Calculated properties

Task: estimate the transition-state theory on CCSD(T)//PBE0-D3(BJ) result for the gas-phase reaction GaMe2(OiPr) + HF → GaMeF(OiPr) + CH4 (remark: not checked against measurements; the barrier from the reactants' complex may be much higher).
Answer: decadic logarithm of the rate per molecule (s⁻¹) at T = 200 °C with 100 Pa of the co-reactant -2.3, decadic logarithm of the rate per molecule (s⁻¹) at T = 300 °C with 100 Pa of the co-reactant -1.4 and decadic logarithm of the rate per molecule (s⁻¹) at T = 400 °C with 100 Pa of the co-reactant -0.8

Task: estimate the transition-state theory on r²SCAN-D4//PBE0-D3(BJ) result for the gas-phase reaction SiMe2(OMe)2 + HF → SiMe2F(OMe) + MeOH (remark: not checked against measurements; the barrier from the reactants' complex may be much higher).
Answer: decadic logarithm of the rate per molecule (s⁻¹) at T = 200 °C with 100 Pa of the co-reactant -2.9, decadic logarithm of the rate per molecule (s⁻¹) at T = 300 °C with 100 Pa of the co-reactant -2.0 and decadic logarithm of the rate per molecule (s⁻¹) at T = 400 °C with 100 Pa of the co-reactant -1.3